Calculations on Al on C's site next to Be on C's site in C (space group Fd-3m) (charge +1, spin 1, about C3v symmetry, nucleus: C with 4 C at 1.50 to 1.55 Å, 1.5 Å from the atom with the most spin, mean of 3 alike) with HSE06 hybrid DFT yield a principal ¹³C hyperfine coupling constant of smallest magnitude of -4.53 MHz, a middle principal component of the carbon-13 HFC tensor (ordered by magnitude) of -6.93 MHz, a ¹³C hyperfine tensor eigenvalue with the largest absolute value of -7.22 MHz and a core-polarization correction to the ¹³C Fermi-contact hyperfine coupling of -0.01 MHz.
With HSE06 hybrid DFT, we obtain for Si-site Au in zinc-blende carborundum (3C polytype, charge +1, spin 1, about C1 symmetry, nucleus: C with 3 Si at 1.86 to 1.90 Å and 1 Au at 2.10 Å, 3.46 Å from the atom with the most spin) (remark: the ground state is unsure) a principal ¹³C hyperfine coupling constant of smallest magnitude of 1.82 MHz, a middle principal component of the carbon-13 HFC tensor (ordered by magnitude) of -2.40 MHz, a ¹³C hyperfine tensor eigenvalue with the largest absolute value of 38.5 MHz and a core-polarization correction to the ¹³C Fermi-contact hyperfine coupling of -16.5 MHz.